r²SCAN+rVV10 predicts that the reaction Si-O + H2O → Si-OH + H-O of one molecule with one Si-O bond in amorphous SiO2 of low density (at one 1.63 Å bond picked as typical, with the attacked Si bonded to 4 O, and the leaving O to 2 Si at an angle of 127° to the bond, with the molecule beside it, before it reacts) (remark: the glass is a bond-switching model) has a distance from the attacked Si to the leaving O of 1.63 Å, a distance from the attacked Si to the molecule's O of 4.31 Å, a distance from the molecule's O to the transferred H of 0.97 Å and a distance from the leaving O to the transferred H of 2.32 Å.
r²SCAN+rVV10 predicts that the reaction Si-O + HCl → Si-Cl + H-O of one molecule with one Si-O bond in amorphous SiO2 with one OH group to six Si (modelled as Si36O75H6) (at one 1.59 Å bond picked as typical, with the attacked Si bonded to 4 O, and the leaving O to 2 Si at an angle of 172° to the bond, with the molecule beside it, before it reacts) (remark: the glass is a bond-switching model) has a distance from the attacked Si to the leaving O of 1.59 Å, a distance from the attacked Si to the molecule's Cl of 3.28 Å, a distance from the molecule's Cl to the transferred H of 1.29 Å and a distance from the leaving O to the transferred H of 3.21 Å.
r²SCAN+rVV10 gives the reaction Si-O + CH3OH → Si-OCH3 + H-O of one molecule with one Si-O bond in amorphous organosilicate dielectric (SiCOH) averaging 0.67 methyl groups per silicon atom (simulated as Si27C18O45H54) (product, one typical site with d(Si–O) = 1.62 Å and ∠Si–O–Si = 150° before reaction, attacked Si bound to 3 O + 1 C, leaving O to 2 Si) (remark: the glass is a bond-switching model) a distance from the attacked Si to the leaving O of 3.47 Å, a distance from the attacked Si to the molecule's O of 1.64 Å, a distance from the molecule's O to the transferred H of 1.82 Å and a distance from the leaving O to the transferred H of 0.97 Å.
r²SCAN+rVV10 gives the reaction Si-O + H2 → Si-H + H-O of one molecule with one Si-O bond in a-Si2N2O (one 1.63 Å bond screened for a low transition-state energy, first shell of attacked Si: 3 O and 1 N, of leaving O: 2 Si at 120° from the bond, molecule at the site but not yet reacted) (remark: a learned potential made the glass) a distance from the attacked Si to the leaving O of 1.63 Å, a distance from the attacked Si to the molecule's attacking H of 3.17 Å, a distance from the molecule's attacking H to the transferred H of 0.75 Å and a distance from the leaving O to the transferred H of 2.71 Å.
r²SCAN+rVV10 predicts that the reaction Si-O + H2O → Si-OH + H-O of one molecule with one Si-O bond in CH2-bridged OSG (SiCOH) with CH2 at 25% of the bridging sites (modeled as Si32C16O48H32) (at the TS for a typical Si–O bond with length 1.64 Å and Si–O–Si angle 131°, attacked Si having 2 O and 2 C neighbors, leaving O having 2 Si) (remark: the glass is a bond-switching model; the highest of 2 saddles) has a distance from the attacked Si to the leaving O of 2.24 Å, a distance from the attacked Si to the molecule's O of 1.73 Å, a distance from the molecule's O to the transferred H of 2.22 Å and a distance from the leaving O to the transferred H of 0.97 Å.